Calculated properties

Formula	Symmetry	System	Method	Remark	Result
non-crystalline In2O3	-	O atom (bonded to 4 In; 2.63 Å from the defect) at interstitial H (charge -1; as a hydroxyl; nearest metals In at 2.5 Å, In at 2.6 Å, In at 2.8 Å, In at 2.9 Å and In at 3.3 Å)	HSE06 on r2SCAN geometries	such values missed their lab check; a learned potential made the glass; it may ionize in a larger cell; metals trap two of the electrons, and in HSE06 such forms are almost never as stable as charge +1	¹⁷O quadrupolar coupling constant C_Q 4.40 MHz
ZnSe (zinc monoselenide)	F-43m	missing selenium atom in the selenium-terminated core of the 30° Shockley partial, b = 1/6⟨112⟩, ξ ∥ ⟨110⟩, slip plane (111), lowest-energy core configuration found, one defect every 16.0 Å along the line	HSE06 on r2SCAN geometries	the same calculation in r2SCAN missed its lab check in Si; includes the potential of a charged line, which depends on the cell	segregation energy to the dislocation for charge state +2, sign chosen so that positive means attraction 2.31 eV
six-coordinate site of α-AlF3(01-12)	-	top Al atom (originally bonded to 6 F) carrying 1 PEt3, 1.92 nm² surface cell	r2SCAN+rVV10	a state may be metastable	Al Bader charge 2.60 e; total Bader charge on the ligands 0.18 e; outward displacement Δz of the aluminum atom -0.05 Å; shortest bond length between the Al atom and the surface 1.77 Å; number of bonds still linking the Al atom to the surface 5
the reaction cyclo[CH(O)CHCHCHCHCH]* → C6H6* + O* on W(110)	-	-	rev-vdW-DF2	-	breaking O-C bond distance at the TS 1.85 Å; absolute value of the transition-state imaginary frequency, frozen slab 416 cm-1; net Bader charge of the adsorbate at the transition state -1.86 e; zero-point energy correction to the forward activation energy -0.06 eV
product complex (PC) for Si(NH2)3(OCH3) + NH3 → Si(NH2)4 + CH3OH (protolysis, gas phase)	-	spin-zero state	ωB97X-D3(BJ)	-	entropy difference ΔS vs. free reactants (298 K, 1 bar) -143.7 J/(mol K); q_Hirshfeld (first reactant fragment) -0.06 e
non-crystalline In-Ga oxide of metal composition In:Ga = 1:1	-	O atom (neighbours Ga at 1.86 Å (which has 5 O), In at 2.09 Å (5 O), In at 2.19 Å (6 O)), pristine, quenched model 5, 1 eV broadening, energies calibrated against the measured ZnO peak	LAK with a full core hole on r2SCAN geometries	not checked against measurements; a learned potential made the glass	O K-edge absorption cross section at the 1st of 2 peaks 0.88 Mb; O K-edge absorption cross section at the 2nd of 2 peaks 0.73 Mb
Al(CH3)2F* → Al(CH3)2* + F* on the Al-terminated NiAl(100) surface	-	-	r2SCAN+rVV10//rev-vdW-DF2	the same calculation in rev-vdW-DF2 missed its lab check	activation energy (Ea) relative to the adsorbed reactant state 0.57 eV; saddle-point energy with respect to the gaseous reactant -1.43 eV
non-crystalline In-Zn oxide of metal composition In:Zn = 1:5	-	Zn atom (bonded to 4 O; 3.39 Å from the defect) at an O vacancy holding one H (charge +1; as H on metal; the missing O was bonded to 2 In and 2 Zn; nearest metals Zn at 2.0 Å, Zn at 2.0 Å, In at 2.2 Å, In at 2.9 Å and Zn at 3.2 Å)	LAK on r2SCAN geometries	such values missed their lab check; a learned potential made the glass	C_Q (e²qQ/h) of ⁶⁷Zn 20.8 MHz
a-In–Ga–Zn–O with cation ratio In:Ga:Zn = 2:1:3	-	Zn atom (bonded to 4 O; 3.97 Å from the defect) at an O vacancy (charge +2; the missing O was bonded to 1 Ga and 3 Zn; nearest metals Zn at 2.2 Å, Ga at 2.2 Å, Zn at 2.2 Å, Zn at 2.6 Å and Ga at 3.2 Å)	LAK on r2SCAN geometries	such values missed their lab check; a learned potential made the glass; includes a lasting rearrangement of the glass	C_Q (e²qQ/h) of ⁶⁷Zn 23.8 MHz
non-crystalline In-Ga oxide of metal composition In:Ga = 1:5	-	Ga atom (bonded to 5 O at 1.90 to 2.06 Å), pristine, quenched model 7	r2SCAN with semicore states	such values missed their lab check; a learned potential made the glass	⁷¹Ga QCC (C_Q) 13.9 MHz
P42/nmc tetragonal modification of Hf0.5Zr0.5O2	-	0% biaxial strain relative to the polar phase's (101) plane, lowest-energy orientation for this phase, one Hf16Zr16O64 SQS cell	r2SCAN+rVV10	-	mean biaxial stress (tension positive) -0.8 GPa
bare AlN(10-10)	-	N atom (bonded to 2 C and Hf, and to Al of the surface; one of 3 alike) of intact adsorbed Hf(NEtMe)4, coverage 0.59 per nm²	PBEsol ΔSCF on r2SCAN+rVV10 geometries	its lab check passed, but had no case like this; partly dissociated, with a bond stretched by over 18%; at best metastable, as a reacted form is lower	binding energy Eb of the nitrogen 1s level with respect to the vacuum level of the surface without adsorbates (calibrated to one measured line) 403.49 eV; N 1s core-level shift with respect to the substrate line 2.13 eV
bare Ag(111)	-	ordered monolayer of the alkyne C12H5F17 (R-C≡CH → RCC* + ½ H2, R = 1H,1H,2H,2H-perfluorodecyl), 2.32 molecules per nm², 1 per cell	rev-vdW-DF2	not checked against measurements	energy change per molecule on reaction of the gas with the uncoated surface (negative if energy is released) -0.66 eV; SAM formation energy per area vs the unfunctionalized surface and gas-phase precursor (favorable when negative) -1.5 eV/nm²; work function of the bare surface 4.77 eV
SiClN(CH3)2* dissociation to SiN(CH3)2* + Cl* on Si-terminated RhSi(011), a MnP-type structure indexed with b < a < c	-	-	r2SCAN+rVV10//rev-vdW-DF2	the same calculation in rev-vdW-DF2 missed its lab check	activation energy (Ea) relative to the adsorbed reactant state 0.74 eV
amorphous In-Ga oxide (In:Ga = 2:1)	-	H atom (neighbours In at 1.75 Å (which has 6 O); nearest O at 2.49 and 2.55 Å) at interstitial H (charge -1; as H on metal; nearest metals In at 1.7 Å, Ga at 2.6 Å, In at 2.8 Å, In at 3.0 Å and In at 3.4 Å)	r²SCAN	such values missed their lab check, which had only other elements; a learned potential made the glass; usually not the lowest form at this charge; includes a lasting rearrangement of the glass	²H quadrupolar coupling constant (C_Q) 0.059 MHz; asymmetry ηQ of the quadrupole coupling tensor 0.06
HfZrO4 (hafnium zirconate)	Pc	pair made of O-site F and a H interstitial defect (F_O–H_i), at an O site coordinated by 1 Hf and 2 Zr (mean distance 2.11 Å), magnetic moment 1 μB in charge state +1 and 0 μB in charge state 0, metastable configuration in charge state 0	r²SCAN	one charge is never the lowest (negative U); the host also self-traps holes; from an extrapolated curve; such barriers missed their lab check, and real ones can be far lower	Marcus-theory energy barrier to hole capture, initial charge 0 2.22 eV